r2SCAN run on AlGaRe [I4mm, #107] finished: energy of formation = -0.13 eV per atom
r2SCAN+rVV10 run on Hf2Ba3K2O5ClF5 [P4/nmm, #129] finished: energy of formation = -3.64 eV per atom
r2SCAN run on Ti4Mn3LaO12 [Im-3, #204] finished: energy of formation = -2.99 eV per atom
HSE06 run on Zn2I3F [Cmc21] finished: energy of formation = -1.11 eV per atom